Simulation summary

| formula | system | theory | remark | result |
|---|---|---|---|---|
| In on As's site near the interface of HfO2 on In-terminated InAs(001) | 8.2 Å into the InAs from interface 1, the upper cation-terminated (001) face of InAs against HfO2, at a site bonded to 4 In | TASK | one site in one model; one charge is only metastable; not converged with the cell's size; the same calculation in HSE06 missed its lab check | thermodynamic charge-state transition energy (+2/+1) from the valence band top of InAs -0.13 eV |
| an O vacancy near the interface of Al2O3 on In-terminated InAs(001) | 0.2 Å into the InAs from interface 2, the lower cation-terminated (001) face of InAs against Al2O3, at a site bonded to 1 Al + 2 In | TASK | one site in one model; one charge is only metastable; includes a wider rearrangement of the stack; not converged with the cell's size; an unsure charge correction; the same calculation in HSE06 missed its lab check | thermodynamic charge-state transition energy (+2/0) from the valence band top of InAs 1.07 eV |